First-principles data

Calculations on the reaction [C4H9S]* + Ru(tmm)(CO)3 → [C4H9S]Ru(tmm)(CO)2* + CO (Ru(tmm)(CO)3 = tricarbonyl(trimethylenemethane)ruthenium) at a full inhibitor layer of diethyl sulfide (bound by Et2S → C4H9S* + ½ H2; 2.7 per nm²) on clean (111) facet of Cu (cell footprint 1.48 nm²) with rev-vdW-DF2//r2SCAN+rVV10 (remark: not checked against measurements) yield a ΔE$_{r}$ for forming the adsorbed products from the non-interacting reactants of 0.89 eV.
Calculations on an ordered monolayer of the thiol C8H18S (R-SH → RS* + H*, R = octyl, H* on a surface anion) on bare monoclinic WO3(001) (3.69 molecules per nm², 2 per cell) with r2SCAN+rVV10 on rev-vdW-DF2 geometries (remark: not checked against measurements; protons moved, so the layer isn't quite the equation's product) yield an energy change per molecule on reaction of the gas with the uncoated surface (negative if energy is released) of -1.58 eV.
With DFT (PBEsol), we obtain for In on Mo's site at the 1/2⟨111⟩ screw dislocation in Mo [Im-3m] (Burgers vector 1/2⟨111⟩, line along ⟨111⟩, one defect per 8.1 Å of line) (remark: the same calculation in r2SCAN missed its lab check in other metals) a defect–dislocation interaction energy, with attraction counted as positive of 0.58 eV.
With ωB97M-V//ωB97X-D3(BJ), we obtain for the gas-phase reaction Hf(CH3)2Cp2 + cyclo[CH2SiH2CH2SiH2] → Hf(CH2SiH2CH2SiH2CH3)(CH3)Cp2 (second reactant: a molecular model of a carbosilane ring of two Si; surface modeled: a low-k organosilicate) (remark: not checked against measurements; another of the model's groups binds in the highest saddle, which may lie too low) an enthalpy of the singlet transition state relative to the separated reactants at 298 K of 150.5 kJ mol⁻¹.
Calculations on a substitutional P impurity at the N site ($\mathrm{P_{N}}$) in GaN (lowest-energy structure taken separately for each charge) with r2SCAN meta-GGA (remark: not checked against measurements) yield a relaxation volume ΔV$_{rel}$ of the 0 charge state of 14.5 Å^3, a strain derivative of the formation energy in charge state 0 under tensile biaxial strain in the (001) plane of -261 meV/% and a ∂E$_{form}$/∂ε for [100] uniaxial loading with free lateral relaxation, tensile strain positive, charge 0 of -88 meV/%.
With r2SCAN ΔSCF, we obtain for a substitutional Au impurity at the Ga site ($\mathrm{Au_{Ga}}$) in GaInO$_{4}$Zn [P2/m, #10] (Ga and Zn ordered in rows, charge 0, atom: Zn with 5 O at 1.91 to 2.42 Å, 3.7 Å from the defect) (remark: such values missed their lab check, which had only other elements) an E$_{B}$(Zn 2p) − E$_{B}$(Zn 2p, perfect crystal) of -0.28 eV, an initial-state Zn 2p binding-energy shift with respect to the pristine crystal of -0.22 eV and a final-state term of the Zn 2p CLS (referenced to the defect-free bulk) of -0.06 eV.
Calculations on a surface Si atom (bonded to Si and 2 Ti, and to F and Mo of the adsorbate; 0.6 Å above the adsorbate-free surface's top heavy atom) beside intact adsorbed MoF6 on clean C54 TiSi$_{2}$(001) surface (adsorption density 0.64 nm⁻²) with r2SCAN ΔSCF on r2SCAN+rVV10 geometries (remark: its lab check passed, but had no case like this; the thin slab distorts; the surface is metastable, as it has a lower form; partly dissociated, with a bond stretched by over 18%; at best metastable, as a reacted form is lower; a bond of the surface opens) yield a Si 2p3/2 binding energy (referenced to the Fermi level, calibrated to one measured line) of 99.87 eV, an E$_{B}$(Si 2p3/2) − E$_{B}$(substrate Si 2p3/2) of 0.90 eV, an initial-state contribution to the substrate-referenced silicon 2p3/2 binding-energy shift of 0.76 eV and a final-state contribution to the Si 2p3/2 core-level shift relative to the substrate peak of 0.14 eV.
Calculations on B$_{2}$RuY [Pnma, #62] (structure optimized with r2SCAN, axes chosen so that c > a > b) with DFT (PBEsol) yield a ρλ along the a axis at constant λ of 19.7 ×10⁻¹⁶ Ω m², a resistivity–mean free path product for transport along b, constant-λ approximation of 19.2 ×10⁻¹⁶ Ω m², a ρ₀λ product along c (constant mean free path approximation) of 22.8 ×10⁻¹⁶ Ω m² and a constant-mean-free-path ρλ (harmonic mean over the three principal axes) of 20.4 ×10⁻¹⁶ Ω m².
With a collision-limit estimate on r2SCAN-D4//PBE0-D3(BJ), we obtain for the gas-phase reaction COF2 → CF2 + O (remark: not checked against measurements) a common logarithm of an upper bound on the high-pressure-limit rate constant in s⁻¹ at 200 °C of -57.5, a common logarithm of an upper bound on the high-pressure-limit rate constant in s⁻¹ at 300 °C of -44.4 and a common logarithm of an upper bound on the high-pressure-limit rate constant in s⁻¹ at 400 °C of -35.2.
Calculations on gaseous NiCl2 with ωB97M(2)//PBE0-D3(BJ) yield a broken-symmetry (BS) singlet energy referenced to the triplet of 49.9 kJ mol⁻¹.
With r2SCAN meta-GGA, we obtain for host-network oxygen near the interface of a-InGaZnO$_{4}$ covered by a-Al$_{2}$O$_{3}$ (5.1 Å into the amorphous Al2O3 from interface 1, total charge +1, reaction: O-H → H on another O, sought towards the channel's middle) (remark: one path at one site in one model; only H's modes are counted; not checked against measurements) a ΔE$_{ZPE}$‡ (forward, H) of -0.126 eV, a ZPE(TS) − ZPE(initial state), D isotope of -0.089 eV, a ZPVE correction to the reverse reaction barrier with H of -0.112 eV, a ZPE correction to the reverse activation energy (D) of -0.079 eV, a ZPE(final state) − ZPE(initial state), H isotope of -0.013 eV and a reaction-energy shift from zero-point motion for ²H of -0.010 eV.
With r2SCAN-D4/SMD//B3LYP-D4 with 12 explicit outer waters, we obtain for the aqueous complexation of [Ga(H$_{2}$O)$_{6}$]³⁺ with the dianion C$_{4}$H$_{4}$O$_{6}$²⁻ yielding [Ga(C$_{4}$H$_{4}$O$_{6}$)(H$_{2}$O)$_{4}$]⁺ plus 2 H$_{2}$O (ligand, in any protonation state: L-tartrate) (remark: the same calculation in ωB97M-V/SMD missed its lab check; the method's mean absolute error on like measurements is 1.9 log units) a decadic logarithm of the complexation constant at 25 °C of 6.8.
Calculations on the reaction C6H15OSi* + H* → C6H16OSi at a full inhibitor layer of butyl(dimethylamino)dimethylsilane (bound by SiMe2(nBu)(NMe2) + H* → SiC6H15* + C2H7N; 2.1 per nm²) on amorphous SiO$_{2}$ with 4.1 OH/nm² (cell footprint 1.45 nm²) with r2SCAN+rVV10 (remark: an unconfirmed saddle; one patch of a glass that a learned potential made; the saddle covers only part of the step; the slab has a lower form) yield a Bader charge on the reacting Si atom in the transition state of 3.31 e and a Bader charge on the reacting H atom in the transition state of 0.61 e.
With transition-state theory on optB88-vdW//r2SCAN+rVV10, we obtain for the reaction [C4H7O2]* + MoCl5 → Cl* + [C4H7O2]MoCl4* at a full inhibitor layer of butanoic acid (bound by nPrCOOH + OH* → C4H7O2* + H2O; 4.5 per nm²), less one molecule per cell, on amorphous Al$_{2}$O$_{3}$ with 7.2 OH/nm² (1.11 nm² supercell, gas pressure 10 Pa) (remark: not checked against measurements; an unconfirmed saddle; one patch of a glass that a learned potential made; the product can fall back, so it assumes a further step that takes 1 s; the reference layer relaxed to a lower form; the slab has a lower form; with estimated vibrations) a log10 of the net rate per site in s⁻¹ at 250 °C, for this reaction in the absence of competing ones of -15.8, a log10 of the net rate per site in s⁻¹ at 400 °C, for this reaction in the absence of competing ones of -13.8 and a log10 of the net rate per site in s⁻¹ at 550 °C, for this reaction in the absence of competing ones of -13.8.
Calculations on wurtzite-type AlN with gadolinium substituted on 8.33% of the cation sites ((0001) film, +2% biaxial strain, Al$_{44}$Gd$_{4}$N$_{48}$ SQS cell, homogeneous polarization switching via the h-BN-like structure) with r2SCAN+rVV10 (remark: not checked against measurements) yield a switching barrier E$_{b}$ of 288.0 meV per formula unit and an energy of the switched state referenced to the as-built state, dopants staying on the same sites of 0.7 meV per formula unit.
Calculations on a Si atom (bonded to 2 H and 2 Cl, and to O of the surface) of intact adsorbed SiH2Cl2 on clean MgO(100) surface (adsorption density 0.71 nm⁻²) with PBEsol ΔSCF on r2SCAN+rVV10 geometries (remark: its lab check passed, but had no case like this; a bond of the surface opens) yield a Si 2p3/2 binding energy (referenced to the vacuum level of the adsorbate-free surface, calibrated to one measured line) of 106.18 eV.
Calculations on B adatom overlayer on Ni(111) (0.85 nm² of surface per periodic cell) with rev-vdW-DF2 (remark: the surface itself rearranges; lies above a mixture of thinner and denser layers in rev-vdW-DF2; may be far too high, as forms that rebuild the surface were set aside) yield a Φ at 9.4 adsorbates per nm² of 5.11 eV and a mean net charge per adsorbate from Bader analysis, coverage 9.4 per nm² of -0.06 e.
Calculations on the gas-phase reaction Hf(vinyl)(OMe)3 → Hf(OMe)3 + vinyl with CCSD(T)//PBE0-D3(BJ) (remark: not checked against measurements) yield a bond dissociation enthalpy at 298 K of 354.9 kJ mol⁻¹.
Calculations on the Cu–vacancy complex ($\mathrm{Cu_{Zn}}$–$\mathrm{V_{Zn}}$) in OZn (charge +1, spin 2, about C1 symmetry, nucleus: O with 3 Zn at 2.01 Å, 5.11 Å from the atom with the most spin) with HSE06 hybrid DFT (remark: the ground state is unsure; sensitive to the k-mesh) yield a spin-up minus spin-down p occupation in the atom's PAW sphere of 0.678 electrons.
Calculations on S substituting for Cu at the coincidence interface of Al-terminated θ-CuAl2(001) with Ti(0001) (areal solute density 1/1.08 nm⁻², commensurate 3:15 surface cells, θ = 15°, ε(Ti) = 0.1%, -3.6%) with r2SCAN meta-GGA (remark: this method missed its lab check; an idealized interface, with no sites tried inside the Ti; the partner has distorted; the host has moments that may be an artifact; the interface was relaxed in a higher electronic state; the conductor would break within itself first) yield a change in Griffith work of interfacial separation per solute atom (Rice-Wang, negative if embrittling), solute on the titanium fracture surface of -1.62 eV and a solute-induced change in work of separation, with the solute on the Ti side after fracture of -0.24 J/m2.
Calculations on the reaction [C4H9S]* + SiH2I2 → I* + [C4H9S]SiH2I* at a full inhibitor layer of butanethiol (bound by BuSH → C4H9S* + ½ H2; 5.6 per nm²), less one molecule per cell, on clean TiN(100) surface (cell footprint 1.78 nm²) with optB88-vdW//r2SCAN+rVV10 (remark: not checked against measurements; other bonds change too; the reference layer relaxed to a lower form) yield an apparent barrier (transition state vs. separated reactants) of 0.81 eV, a transition-state energy relative to the adsorbed state of 1.36 eV and a ΔE$_{r}$ for forming the adsorbed products from the non-interacting reactants of 0.16 eV.
Calculations on the aqueous conversion of [CuF2(H2O)4] (octahedral, doublet) to [CuF2(H2O)2] (square planar, doublet) (equation balanced using liquid H2O) with PBE0-D3(BJ)/SMD//B3LYP-D4 with no outer waters (remark: not checked against measurements) yield a ΔG⦵ at 25 °C of -8.3 kJ mol⁻¹.
Calculations on the gas-phase dissociation MoCl2(OMe) → MoCl(OMe) + Cl with ωB97M-V//ωB97X-D3(BJ) (remark: not checked against measurements) yield a BDE(0 K) of 4.22 eV.
With PW6B95-D3(BJ)//ωB97X-D3(BJ), we obtain for the reactant complex of the gas-phase reaction Zr(N(CH3)2)4 + SiH3NHSiH3 → Zr(N(SiH3)2)(N(CH3)2)3 + HN(CH3)2 (singlet; second reactant: a molecular model of an imide bridge; surface modeled: silicon nitride) (remark: not checked against measurements) an enthalpy minus the summed enthalpies of the isolated reactants, all at 298 K of -47.0 kJ mol⁻¹.